First-principles data

DFT (r2SCAN) run on a-InGaZnO4 model prepared by cooling at 270 K/ps, metal with a share of the trapped electrons at an O vacancy holding one H (charge -1; with two electrons trapped on metals) (remark: such values missed their lab check, which had only other elements; a learned potential made the glass; most sites may ionize in a larger cell; some sites aren't minima in HSE06; most sites include a lasting rearrangement of the glass; most sites are probably less stable than at charge +1) finished: size of the quadrupole coupling C_Q of ¹¹⁵In (mean over 28 sites where that is In) = 309 MHz, size of the quadrupole coupling C_Q of ¹¹⁵In (lowest of 28 sites where that is In) = 99 MHz, size of the quadrupole coupling C_Q of ¹¹⁵In (highest of 28 sites where that is In) = 566 MHz, scatter (1σ) of the size of the quadrupole coupling C_Q of ¹¹⁵In (over 28 sites where that is In) = 109 MHz, size of the quadrupole coupling C_Q of ¹¹⁵In (mean over the 10 sites where it's bonded to 3 O) = 338 MHz, size of the quadrupole coupling C_Q of ¹¹⁵In (mean over the 9 sites where it's bonded to 4 O) = 263 MHz
LAK on r²SCAN geometries run on amorphous phase of In-Ga-Zn-O with 4:1:1 cation stoichiometry, metal atom (of those within 4 Å) whose 1s level changes most at an O vacancy (charge +2) (remark: such values missed their lab check, which had only other elements; a learned potential made the glass; most sites include a lasting rearrangement of the glass) finished: size of the quadrupole coupling C_Q of ¹¹⁵In (mean over 22 sites where that is In) = 238 MHz, size of the quadrupole coupling C_Q of ¹¹⁵In (lowest of 22 sites where that is In) = 92 MHz, size of the quadrupole coupling C_Q of ¹¹⁵In (highest of 22 sites where that is In) = 382 MHz, scatter (1σ) of the size of the quadrupole coupling C_Q of ¹¹⁵In (over 22 sites where that is In) = 77 MHz
HSE06 on r²SCAN geometries run on In-Ga-O in the amorphous phase (In:Ga at. ratio 1:1), nearest metal to an H on metal at an O vacancy holding one H (charge +1) (remark: such values missed their lab check, which had only other elements; a learned potential made the glass; some sites aren't minima in HSE06; some sites include a lasting rearrangement of the glass) finished: size of the quadrupole coupling C_Q of ¹¹⁵In (mean over 7 sites where that is In) = 263 MHz, size of the quadrupole coupling C_Q of ¹¹⁵In (lowest of 7 sites where that is In) = 212 MHz, size of the quadrupole coupling C_Q of ¹¹⁵In (highest of 7 sites where that is In) = 401 MHz, scatter (1σ) of the size of the quadrupole coupling C_Q of ¹¹⁵In (over 7 sites where that is In) = 68 MHz, size of the quadrupole coupling C_Q of ¹¹⁵In (mean over the 3 sites where it's bonded to 4 O and 1 H) = 233 MHz, size of the quadrupole coupling C_Q of ¹¹⁵In (mean over the 3 sites where it's bonded to 5 O and 1 H) = 247 MHz
LAK on r²SCAN geometries run on amorphous phase of In-Ga-Zn-O with 2:3:1 cation stoichiometry, nearest metal to an H on metal at an O vacancy holding one H (charge -1; with two electrons trapped on metals) (remark: such values missed their lab check, which had only other elements; a learned potential made the glass; most sites are probably less stable than at charge +1) finished: size of the quadrupole coupling C_Q of ¹¹⁵In (mean over 5 sites where that is In) = 326 MHz, size of the quadrupole coupling C_Q of ¹¹⁵In (lowest of 5 sites where that is In) = 189 MHz, size of the quadrupole coupling C_Q of ¹¹⁵In (highest of 5 sites where that is In) = 443 MHz, scatter (1σ) of the size of the quadrupole coupling C_Q of ¹¹⁵In (over 5 sites where that is In) = 93 MHz
HSE06 on r²SCAN geometries run on amorphous In-Zn oxide (In:Zn = 2:1), metal with a share of the trapped electrons at an O vacancy holding one H (charge -1; with two electrons trapped on metals) (remark: such values missed their lab check, which had only other elements; a learned potential made the glass; most sites may ionize in a larger cell; some sites aren't minima in HSE06; some sites include a lasting rearrangement of the glass; most sites are probably less stable than at charge +1) finished: size of the quadrupole coupling C_Q of ¹¹⁵In (mean over 32 sites where that is In) = 254 MHz, size of the quadrupole coupling C_Q of ¹¹⁵In (lowest of 32 sites where that is In) = 118 MHz, size of the quadrupole coupling C_Q of ¹¹⁵In (highest of 32 sites where that is In) = 522 MHz, scatter (1σ) of the size of the quadrupole coupling C_Q of ¹¹⁵In (over 32 sites where that is In) = 94 MHz, size of the quadrupole coupling C_Q of ¹¹⁵In (mean over the 5 sites where it's bonded to 3 O) = 332 MHz, size of the quadrupole coupling C_Q of ¹¹⁵In (mean over the 8 sites where it's bonded to 3 O and 1 H) = 245 MHz